Computed values

Crystal; System; Theory; Remark; Polarization induced by 1 MV/cm (normal to the film, in the softer sense) [μC/cm²]; Energy density stored at 1 MV/cm (normal to the film, in the softer sense) [J/cm³]
rutile TiO2 with 1 Al for Ti and 1 F for O in 8 formula units; lowest arrangement found, (001) film at +2% biaxial strain, space group Cm, the ideal rutile cell's axes a ≤ b, single domain at 0 K and fixed strain; r²SCAN+rVV10 with PBEsol's Born charges and ε∞; "this method missed its lab check; the cell is polar, so this may be a frozen ferroelectric's response; r2SCAN+rVV10 missed a lab check of how strain shifts anatase's soft mode; undoped rutile TiO2 comes out much too soft"; 13.11; 6.30
SrTiO₃ in the perovskite structure with 1 La and 1 Al substituting for Sr and Ti, respectively, per 4 f.u.; lowest arrangement found, (111) film at -2% biaxial strain, space group P1, pseudocubic axes a ≤ b ≤ c, single domain at 0 K and fixed strain; DFT (PBEsol); "the same calculation in r2SCAN+rVV10 missed its lab check; for one orientation of the dopants; the cell is polar, so this may be a frozen ferroelectric's response; r2SCAN+rVV10 missed a lab check of how strain shifts anatase's soft mode; omits the quantum motion that keeps real SrTiO3 non-polar"; 7.11; 3.50
rutile TiO2 with 2 Al for Ti and 1 O vacancy in 16 formula units; lowest arrangement found, (110) film strained 50% of the way to the lattice of SnO2, space group Cm, the ideal rutile cell's axes a ≤ b, single domain at 0 K and fixed strain; DFT-LDA; "the same calculation in r2SCAN+rVV10 missed its lab check; the rutile cell can't hold a distortion that may lower it; for one orientation of the dopants; the cell is polar, so this may be a frozen ferroelectric's response; r2SCAN+rVV10 missed a lab check of how strain shifts anatase's soft mode; undoped rutile TiO2 comes out much too soft"; 3.59; 1.79
rutile TiO2 with 2 Al for Ti and 1 O vacancy in 8 formula units; lowest arrangement found, (101) film at +2% biaxial strain, space group P1, the ideal rutile cell's axes, single domain at 0 K and fixed strain; r²SCAN+rVV10 with PBEsol's Born charges and ε∞; "this method missed its lab check; the cell is polar, so this may be a frozen ferroelectric's response; r2SCAN+rVV10 missed a lab check of how strain shifts anatase's soft mode; undoped rutile TiO2 comes out much too soft"; 5.54; 2.77